We ran SevenNet-l3i5 (machine-learned potential) on LaIr2In2 (I4/mmm, No. 139) (remark: doubtful: it relaxed to a cell whose proportions differ from the given one's by over 8%; without LO-TO splitting) and found that its highest phonon wavenumber at q = 0 (without LO–TO splitting) is 186 cm^-1.
When U2Cu4Sb5 (I4/mmm, No. 139) is calculated with PET-OMat-S (machine-learned potential) (remark: without LO-TO splitting), the highest phonon wavenumber at q = 0 (without LO–TO splitting) is 197 cm^-1.
We ran MACE-MPA-0 (machine-learned potential) on MnAl2HfO6 (R3, No. 146) (remark: not the ground state; without LO-TO splitting) and found that its highest phonon wavenumber at q = 0 (without LO–TO splitting) is 674 cm^-1.
We ran PET-OMat-S (machine-learned potential) on Zr4Hg (C2/m, No. 12) (remark: without LO-TO splitting) and found that its highest phonon wavenumber at q = 0 (without LO–TO splitting) is 167 cm^-1.
We ran hybrid DFT (HSE06) on GaCu2Ag (P4/mmm) (remark: without LO-TO splitting) and found that its highest phonon wavenumber at q = 0 (without LO–TO splitting) is 198 cm^-1.
When HfVSb (I4/mmm, No. 139) is calculated with hybrid DFT (HSE06) (remark: without LO-TO splitting), the highest phonon wavenumber at q = 0 (without LO–TO splitting) is 307 cm^-1.
We ran EAM (force field) on TaW6Al (R-3m, No. 166) (remark: without LO-TO splitting) and found that its highest phonon wavenumber at q = 0 (without LO–TO splitting) is 294 cm^-1.
When SrIrAlO6 (P-31c) is calculated with GAM (remark: without LO-TO splitting), the highest phonon wavenumber at q = 0 (without LO–TO splitting) is 693 cm^-1.
When Sc4IrAu2Zn (R-3m, No. 166) is calculated with PET-OMAD-S (machine-learned potential) (remark: without LO-TO splitting), the highest phonon wavenumber at q = 0 (without LO–TO splitting) is 247 cm^-1.
We ran SevenNet-0 (machine-learned potential) on HfFeIr6 (Fm-3m, No. 225) (remark: not the ground state; without LO-TO splitting) and found that its highest phonon wavenumber at q = 0 (without LO–TO splitting) is 186 cm^-1.
We ran DFT (PBEsol) on AgCd (Pm-3m) (+1.5% biaxial strain in the (001) plane) (remark: without LO-TO splitting) and found that its highest phonon wavenumber at q = 0 (without LO–TO splitting) is 141 cm^-1.
When BeHgZn3Te5 (Imm2, No. 44) is calculated with DFT (PBEsol) (remark: without LO-TO splitting), the highest phonon wavenumber at q = 0 (without LO–TO splitting) is 447 cm^-1.
We ran HSE06+D3(BJ) on Nb2CSe2 (R-3m, No. 166) (initial structure: R-3m) (remark: without LO-TO splitting) and found that its highest phonon wavenumber at q = 0 (without LO–TO splitting) is 609 cm^-1.
When HgGa4As4S (R3m, No. 160) is calculated with DFT (PBEsol) (remark: without LO-TO splitting), the highest phonon wavenumber at q = 0 (without LO–TO splitting) is 347 cm^-1.
When UWN4 (P4/mmm) is calculated with DFT (PBEsol) (remark: without LO-TO splitting), the highest phonon wavenumber at q = 0 (without LO–TO splitting) is 729 cm^-1.
When HfMnRhCu (P-42m, No. 111) is calculated with PET-OMat-S (machine-learned potential) (remark: without LO-TO splitting), the highest phonon wavenumber at q = 0 (without LO–TO splitting) is 227 cm^-1.
We ran DFT (r2SCAN) on Co2PdPtFe8 (C2/m) (remark: without LO-TO splitting) and found that its highest phonon wavenumber at q = 0 (without LO–TO splitting) is 303 cm^-1.
We ran DFT (PBEsol) on TiV5Cr2 (I4/mmm) (remark: without LO-TO splitting) and found that its highest phonon wavenumber at q = 0 (without LO–TO splitting) is 303 cm^-1.
We ran MACE-MPA-0 (machine-learned potential) on Y3IrZn2 (P4/mmm, No. 123) (remark: without LO-TO splitting) and found that its highest phonon wavenumber at q = 0 (without LO–TO splitting) is 165 cm^-1.
We ran PET-OMat-S+D3(BJ) (machine-learned potential) on K5AgAs2 (R-3m, No. 166) (remark: without LO-TO splitting) and found that its highest phonon wavenumber at q = 0 (without LO–TO splitting) is 208 cm^-1.
We ran SevenNet-0 (machine-learned potential) on RbScTe2 (P63/mmc, No. 194) (remark: without LO-TO splitting) and found that its highest phonon wavenumber at q = 0 (without LO–TO splitting) is 197 cm^-1.
When MgCdZn4Se6 (Cm, No. 8) is calculated with MACE-MPA-0 (machine-learned potential) (remark: without LO-TO splitting), the highest phonon wavenumber at q = 0 (without LO–TO splitting) is 254 cm^-1.
We ran PET-MAD-S 1.6 (machine-learned potential) on Y2Ga2Se (R-3m, No. 166) (remark: without LO-TO splitting) and found that its highest phonon wavenumber at q = 0 (without LO–TO splitting) is 262 cm^-1.
We ran SevenNet-l3i5 (machine-learned potential) on TaMn2P2 (I4/mmm, No. 139) (remark: doubtful: it relaxed to a cell whose proportions differ from the given one's by over 8%; without LO-TO splitting) and found that its highest phonon wavenumber at q = 0 (without LO–TO splitting) is 441 cm^-1.